First-principles data

| formula | space group | case | method | remark | result |
|---|---|---|---|---|---|
| RuSi | Pm-3m | Mo migration by the vacancy mechanism, on Ru's site, paired with a vacancy of Ru, rich limits set by the pure elements or spontaneous vacancies, ignoring other compounds | PBEsol on r²SCAN geometries | the same calculation in r2SCAN missed its lab check; may not be converged with the cell's size; an upper bound; diffusion in real samples may be far faster | activation energy for diffusion including vacancy formation in the ruthenium-rich limit 5.23 eV; activation energy for diffusion including vacancy formation in the silicon-rich limit 4.31 eV |
| fragmentation of BH2OCH(CH2N(CH3)2)(CH3) adsorbed on Ni(111) into the surface species BH2 and 1-(dimethylamino)propan-2-olate | - | dmap: 1-dimethylamino-2-propoxide | RPBE//rev-vdW-DF2 | a lower, chelated state may have been missed | forward barrier Ea,fwd, referenced to the adsorbed reactant 1.26 eV |
| isolated Pd adatom on Cu(111) at an A step (square microfacet) | - | - | RPBE | - | total-energy difference, adatom at the base of the step minus adatom on the terrace -0.671 eV |
| amorphous gallium zinc oxide with an atomic Ga:Zn ratio of 2:1 | - | 13 non-hydroxyl O atoms (those within 4 Å of the defect) at interstitial H (charge -1; as a hydroxyl; nearest metals Zn at 2.4 Å, Ga at 2.4 Å, Ga at 2.4 Å, Zn at 2.5 Å and Ga at 2.6 Å) | r²SCAN | not checked against measurements; a learned potential made the glass; metals trap two of the electrons; includes a lasting rearrangement of the glass; without the cell's charged background, about 0.2 eV higher per unit of positive charge | average initial-state O 1s core-level binding energy shift relative to the same atoms in the defect-free structure 0.05 eV |
| amorphous indium gallium oxide with an atomic In:Ga ratio of 3:1 | - | In atom (bonded to 6 O; 3.56 Å from the defect) at interstitial H (charge -1; as a hydroxyl; nearest metals In at 2.4 Å, In at 2.6 Å, In at 2.8 Å, In at 2.8 Å and In at 3.5 Å) | HSE06 on r²SCAN geometries | such values missed their lab check, which had only other elements; a learned potential made the glass; it may ionize in a larger cell; metals trap two of the electrons, and in HSE06 such forms are almost never as stable as charge +1; includes a lasting rearrangement of the glass | quadrupole coupling constant C_Q of ¹¹⁵In 178 MHz |
| pristine (111) facet of Pt | - | ordered monolayer of the phosphonic acid C11H25O3P (R-PO(OH)2 → RPO3H* + ½ H2, R = undecyl), 3.75 molecules/nm², 1 per cell | BEEF-vdW on rev-vdW-DF2 geometries | this kind of calculation missed its lab check; such changes were mostly too negative | work function shift ΔΦ on coating -1.53 eV |
| hexagonal Ti2AlC | P6_3/mmc, hexagonal | He trapped at a vacancy of C, He coordinated by 3 Ti | r²SCAN | rough, from a coarse k-mesh | defect relaxation volume -0.4 Å3 |
| m-hafnia | - | La–Zr defect pair (La(Hf)–Zr(Hf)), overall spin moment 1 μB when the defect charge is 0, 0 μB when it is -1 | HISS | this method missed its lab check | acceptor ionization energy (0/-) 1.19 eV; (0/-) CTL below the CBM 5.39 eV |
| bilayer-stepped 4H-SiC(0001), otherwise H-saturated | - | reaction SiF4(g) → SiF3* + F* (dissociative adsorption; SiF3 goes to the C atom and F to the Si atom) at an atom of a step's edge and the lower terrace's nearest (bare C and bare Si), 2.62 nm² slab cell | HSE06-D3(BJ)//r²SCAN+rVV10 | not checked against measurements | E_ads before reaction (negative = bound) -0.29 eV; reaction energy ΔE, separated reactants → product -3.48 eV |
| NH2/NH-terminated β-Si3N4(0001) (6.0 NH2 nm⁻², 6.0 NH nm⁻²) | - | reaction N-H* + Sb(NMe2)3 → N-Sb(NMe2)2* + HNMe2 (first ligand exchange), 1.50 nm² slab cell | ωB97M-V//r²SCAN+rVV10 with a CCSD(T) cluster correction | r2SCAN+rVV10 missed its lab check on barriers; includes a rearrangement after desorption | energetic span δE, max(Ej − Ei) with state j after state i, desorption included 1.02 eV |
| the reaction Cu(hfac)(vtms)(g) + [AlCl3]2(g) + 2 H2(g) → CuAl(s) + Al(hfac)Cl2(g) + vtms(g) + 4 HCl(g) | - | hfac: hexafluoroacetylacetonate, vtms: vinyltrimethylsilane, SiC5H12 | RPBE//rev-vdW-DF2 | this method missed its lab check, putting depositions too far uphill | ΔEel for the reaction 2.53 eV; ΔG at 200 °C with each gas at 1 bar 0.98 eV; ΔG at 300 °C with each gas at 1 bar 0.67 eV; ΔG at 400 °C with each gas at 1 bar 0.37 eV |
| monoclinic GaAl7N8 | Cm, monoclinic | interstitial Mn, alloy with ordered site occupancies | HSE06 | a lower state may be missing; a charge may not be stable; this method missed its lab check | upper limit of the stable charge-state range 4 e; minimum stable charge state -2 e |